Calculated properties

Within PBE0-D3(BJ), gaseous BBr3(PH3) is found to have a B-Br bond length (central atom to ligand) of 1.990 Å, a B-P bond length (central atom to ligand) of 1.951 Å, an intrinsic atomic orbital charge on the central B of -0.23 e and a QTAIM atomic charge q(B) at the central atom of 1.46 e.

Within ωB97X-D3(BJ), gaseous BBr2I⁻ (doublet, anion of: dibromoiodoborane) is found to have a B–Br distance (center to ligand) of 1.996 Å, a boron–iodine distance of 2.217 Å, an angle subtended at B by two Br atoms of 113 degrees and a Br-B-I bond angle of 113 degrees.

Within ωB97X-D3(BJ), the transition state of the gas-phase ligand metathesis of SiBr4 with BH3 yielding SiHBr3 and BH2Br (singlet-state reaction) is found to have a B-Br distance (forming bond) of 2.09 Å and a Mayer bond order (MBO) of the B–Br bond being formed of 0.78.

the transition state of the gas-phase ligand metathesis of BBr3 with AlH3 yielding BHBr2 and AlH2Br (reaction step 2 of 2 on the singlet potential energy surface) was studied in ωB97X-D3(BJ), where its r_B–Br (bond cleaved in the reaction) equals 2.90 Å, its Mayer bond order (MBO) of the B–Br bond cleaved during the reaction equals 0.16, its r_Al–H (bond cleaved in the reaction) equals 1.98 Å, its Mayer bond order (MBO) of the Al–H bond cleaved during the reaction equals 0.18, its B–H distance (bond formed in the reaction) equals 1.21 Å and its MBO(B–H) for the bond formed during the reaction equals 0.79.

an intermediate minimum on the potential energy surface for the gas-phase ligand exchange MoO2Br2 + BH3 → MoH(O)2Br + BH2Br (singlet, whose only reacting bonds are the old Mo-Br and the new Mo-H, off the path) was studied in ωB97X-D3(BJ), where its B–Br distance (bond formed in the reaction) equals 4.43 Å and its MBO(B–Br) for the bond formed during the reaction equals 0.00.

the gas-phase pre-insertion complex of BBr3 and SiH2 leading to BBr2SiH2Br (singlet state) was studied in ωB97X-D3(BJ), where its r_B–Br (bond cleaved in the reaction) equals 2.09 Å, its Mayer bond order (MBO) of the B–Br bond cleaved during the reaction equals 0.82, its B–Si distance (bond formed in the reaction) equals 2.50 Å, its MBO(B–Si) for the bond formed during the reaction equals 0.22, its Si–Br distance (bond formed in the reaction) equals 2.41 Å and its MBO(Si–Br) for the bond formed during the reaction equals 0.74.

Within PBE0-D3(BJ), gaseous BBr3(NMe3) is found to have a B-Br bond length (central atom to ligand) of 2.004 Å, a B-N bond length (central atom to ligand) of 1.637 Å, an intrinsic atomic orbital charge on the central B of -0.01 e and a QTAIM atomic charge q(B) at the central atom of 1.64 e.